Simulation summary

Task: estimate the optB88-vdW//rev-vdW-DF2 result for CH$_3$CH$_2$I(ads) → C$_2$H$_5$(ads) + I(ads) on Me-amd-precovered (2.5 nm⁻²) Rh(111) (1.57 nm² cell, Me-amd: N,N'-dimethylacetamidinate) (remark: the same calculation in rev-vdW-DF2 missed its lab check on clean surfaces' barriers; any barrier to entering the layer is left out).
Answer: E$_a$,app (from the gas-phase reactant) -0.72 eV

Q: What does r²SCAN give for an O atom (bonded to 3 In and 1 Zn at 2.06 to 2.27 Å) in amorphous ternary oxide containing indium and zinc in a mole ratio of 5 to 1 (quenched, defect-free, sample ID 6) (remark: such values missed their lab check; a learned potential made the glass)?
A: The ¹⁷O NMR quadrupolar coupling parameter C_Q is -0.87 MHz and the electric field gradient asymmetry parameter is 0.66.

Task: estimate the B3LYP-D4/C-PCM result for the first transition state (TS1) in the aqueous reaction of H2O with Si(OH)$_3$-Ge(SiH$_3$)$_3$ (SiGe model cluster, Si-Ge bond cleavage) (3 further explicit waters, in pure water, associative path; at this point: Si-O forms).
Answer: distance between the central Si and the leaving Ge 2.387 Å, imaginary frequency (absolute value) 121 cm-1, interatomic distance r(Si-O) for the developing bond 2.308 Å and angle of the bond being formed to the leaving-group bond 83 °

Q: What does HSE06 on r2SCAN geometries give for an O atom (bonded to 4 In at 2.05 to 2.36 Å) in amorphous form of In$_2$O$_3$ (quenched, defect-free, sample ID 5) (remark: such values missed their lab check; a learned potential made the glass)?
A: The ¹⁷O NMR quadrupolar coupling parameter C_Q is 2.79 MHz.

Task: estimate the HSE result for As on Ga's site next to Ga on As's site in zinc-blende GaAs [F-43m] (charge -1, spin 1/2, about C3v symmetry, nucleus: Ga with 1 Ga at 2.39 Å and 3 As at 2.47 to 2.50 Å, 4.63 Å from the atom with the most spin, mean of 3 alike) (remark: this charge is never the stable one; rough, as it's sensitive to the k-mesh; the isotropic part lacks core polarization).
Answer: smallest-magnitude principal value of the ⁶⁹Ga hyperfine tensor -8.39 MHz, gallium-69 hyperfine parameter along the principal axis of second-strongest coupling -9.56 MHz and largest-magnitude principal value of the ⁶⁹Ga hyperfine tensor -10.1 MHz

Task: estimate the HSE06 on r2SCAN geometries result for an In atom (bonded to 6 O; 3.83 Å from the defect) at an O vacancy (charge 0; the missing O was bonded to 2 In and 1 Zn; nearest metals In at 1.8 Å, Zn at 2.0 Å, In at 2.1 Å, In at 3.5 Å and Ga at 3.5 Å) in amorphous In-Ga-Zn-O (In:Ga:Zn = 4:2:3) (remark: such values missed their lab check, which had only other elements; a learned potential made the glass; the sign means little, as η is near 1).
Answer: ¹¹⁵In NQCC (C_Q) -87 MHz

Task: estimate the r²SCAN result for an aluminum self-interstitial in AlN (μ$_{tot}$(q = +1) = 0 μB, μ$_{tot}$(q = 0) = 1 μB) (remark: such values missed their lab check).
Answer: reorganization energy in charge state +1, from the optimized geometry of charge state 0 0.98 eV, Huang-Rhys parameter for charge state +1, from the relaxed geometry of charge state 0 26, ħΩ (charge +1, +1/0 configuration coordinate) 33 meV, ħΩ (charge 0, +1/0 configuration coordinate) 37 meV and photoluminescence linewidth at 0 K for recombination of a valence-band hole with the defect in charge state 0 0.49 eV

Q: What does PBEsol ΔSCF on r2SCAN+rVV10 geometries give for a C atom (in CH3; bonded to 3 H, and to Si of the surface) of reacted SiMe3(NHSiMe3) (split into C5H16NSi2 (on N and Si) and CH3 (on Si)) on bare β-Si$_3$N$_4$ (0001) surface (adsorbed at an areal density of 0.67/nm²) (remark: not checked against measurements; the surface is metastable, as it has a lower form; other products may be lower)?
A: The core-level C 1s binding-energy shift (relative to C bonded to 3 H and Si in gaseous SiMe3(NHSiMe3)) is -0.53 eV.

Q: What does r2SCAN with HSE06 band edges give for bromine on the nitrogen site in Si$_2$CN$_4$ [Aea2, orthorhombic] (8b site, 1 C neighbours, mean distance 1.21 Å, μ$_i$ = μ$_i$(elemental phase)) (remark: not converged with the cell's size; not checked against measurements)?
A: The energy of defect formation with the Fermi level at the gap centre is 2.14 eV and the favoured charge state with the Fermi energy at the middle of the band gap is 0.00 e.

Q: What does r2SCAN-D4//ωB97X-D3(BJ) give for the pre-reactive complex for gas-phase ligand exchange between AlH(CH$_3$)$_2$ and TiCl$_4$ to form AlH(CH$_3$)Cl and Ti(CH$_3$)Cl$_3$ (2S+1 = 1) (remark: not checked against measurements)?
A: The H$_{rel}$ (298 K, separated reactants as zero) is -83.3 kJ/mol.

Q: What does r2SCAN+rVV10//rev-vdW-DF2 give for MoH2Cp2 adsorbed on Mo/Si-terminated tetragonal MoSi2(110) (remark: the same calculation in rev-vdW-DF2 missed its lab check on binding energies)?
A: The harmonic Gibbs free energy of adsorption at 10 Pa and 200 °C is -1.57 eV, the harmonic Gibbs free energy of adsorption at 10 Pa and 300 °C is -1.30 eV and the harmonic Gibbs free energy of adsorption at 10 Pa and 400 °C is -1.03 eV.

Task: estimate the HSE06 ΔSCF on r2SCAN+rVV10 geometries result for an Al atom (bonded to 3 N, and to O of the surface) of intact adsorbed Al(NMe2)3 on surface-hydroxylated (0001) α-Al$_2$O$_3$ (areal density of bridging OH = 15.3 nm⁻²) (adsorbed at an areal density of 0.73/nm²) (remark: its lab check passed, but had no case like this).
Answer: ΔBE(Al 2p3/2) vs. the substrate peak -0.08 eV